r²SCAN+rVV10 predicts that Na4La3CeS8 (R-3m) has a mean Na on-site force constant of 29 N/m, a mean La on-site force constant of 137 N/m, a mean Ce on-site force constant of 135 N/m and a mean S on-site force constant of 83 N/m. HSE06 + spin-orbit coupling predicts that Sr2AgCuO4 (P4/mmm) has an intrinsic Seebeck coefficient at 300 K with DOS scattering of 11 μV/K, an intrinsic Seebeck coefficient at 600 K with DOS scattering of 13 μV/K and an intrinsic Seebeck coefficient at 900 K with DOS scattering of 11 μV/K. r²SCAN + spin-orbit coupling gives electrons in Ba4Bi2O (P21/m) (remark: The undoped crystal's own electrons and holes change the coefficient by 10 μV/K or more up to 10¹⁹ per cm³ at 900 K, and the second set's often at heavier doping and lower temperature too. Those values hang on the gap, and on giving electrons and holes the same relaxation time. r2SCAN usually makes a gap too narrow. HSE06 gives these bands a gap of 0.61 eV) a 600 K Seebeck coefficient when doped to 1e+18 carriers per cubic centimeter of -506 μV/K, a 600 K Seebeck coefficient when doped to 1e+19 carriers per cubic centimeter of -322 μV/K, a 600 K Seebeck coefficient when doped to 1e+20 carriers per cubic centimeter of -162 μV/K and a 600 K Seebeck coefficient when doped to 1e+21 carriers per cubic centimeter of -41 μV/K. r²SCAN predicts that Ti5Si4 (P4_12_12) (T/K = 300) (remark: metallic, and in good metals electrons carry most of the heat; the lattice part leaves out scattering by electrons, so may be too high) has a lattice thermal conductivity along the a axis of 9.8 W/mK, a b-axis lattice thermal conductivity of 9.8 W/mK and a c-axis lattice thermal conductivity of 7.4 W/mK.